First-principles data

crystal & space group & functional & computed electronic band gap [eV] \\
\hline
La3PtPd8 & R-3m, no. 166 & AM05 & 0.00 \\